First-principles data

When Cs2GeF2Cl4 (I4/mmm) (at 1 GPa) is calculated with optB88-vdW, the atomic volume is 25 Å³ per atom.
We ran WC on HfZrCu2 (P4mm) and found that its atomic volume is 17 Å³ per atom.
We ran OFR2 on GaVZr (#129) and found that its atomic volume is 17 Å³ per atom.
When C$_3$SiTiV (#156) (3 GPa) is calculated with PET-OMat-S (machine-learned potential), the atomic volume is 12 Å³ per atom.
We ran DFT-PBEsol on CuMo$_3$Ru$_2$ (#123) and found that its atomic volume is 14 Å³ per atom.
When Ag$_2$La$_4$O (#139) is calculated with WC, the atomic volume is 27 Å³ per atom.
When FrH$_2$Pt (#63) is calculated with r²SCAN+D3(BJ), the atomic volume is 23 Å³ per atom.
We ran MS-B86bl on BaGaGeSr (#38) and found that its atomic volume is 33 Å³ per atom.
We ran PET-OMat-S (machine-learned potential) on BeMn3Se4 (R3m) (remark: not the ground state) and found that its atomic volume is 24 Å³ per atom.
We ran r²SCAN-L on CGeSi (#156) and found that its atomic volume is 14 Å³ per atom.
We ran rSCAN on AgGa$_2$Ta (#123) and found that its atomic volume is 16 Å³ per atom.
We ran r²SCAN+rVV10 on AuCuHfNi (#47) and found that its atomic volume is 15 Å³ per atom.